ScInB2O6 (R-3, #148) by evGW0 from r2SCAN → least direct gap by evGW0 7.43 eV